Simulation summary

With DFT-HSE06, we obtain for a N-on-Ga antisite defect (NGa) in alpha-gallium mononitride (charge -2, spin 1, about C1 symmetry, nucleus: Ga with 4 N at 1.84 to 2.01 Å, 2.79 Å from the atom with the most spin) (remark: the state is in doubt; the ground state is unsure) a ⁶⁹Ga quadrupole coupling constant of -34.5 MHz, an EFG asymmetry (V$_{xx}$ − V$_{yy}$)/V$_{zz}$ of 0.14, a net unpaired spin inside the atomic Voronoi polyhedron of 0.002 electrons, a N$_s$↑ − N$_s$↓ in the atom's PAW sphere of -0.001 electrons, a PAW-sphere p spin population of the atom of -0.002 electrons and an integrated d spin density inside the atomic PAW sphere of 0.002 electrons.